[DFT (PBE)] TiW2NbS8 in P3m1, +2% biaxial strain in the (0001) plane: density of states within about 0.4 eV of the Fermi energy = 0.307 states/eV per atom
[DFT (PBEsol)] Ni2CoMn in Pmmm, uniaxial strain ε = -0.5% along [100]: density of states within about 0.4 eV of the Fermi energy = 1.275 states/eV per atom, largest atomic spin magnetic moment = 2.714 μ_B, energy relative to the unstrained structure = 0.264 meV atom⁻¹, uniaxial normal stress (compression negative) = -1.461 GPa
[DFT (PBE)] Co2VTiSi2 in Pmc2_1, uniaxial strain ε = +1.2% along [001]: density of states within about 0.4 eV of the Fermi energy = 0.782 states/eV per atom, energy relative to the unstrained structure = 1.230 meV atom⁻¹, uniaxial normal stress (compression negative) = 2.719 GPa
[DFT (PBEsol)] inverse trirutile Mn2TeO6 in P4_2/mnm, [110] axis strained by -3%, remaining dimensions unchanged (remark: doubtful): density of states within about 0.4 eV of the Fermi energy = 0.273 states/eV per atom, degree of spin polarisation around EF = -17.26 %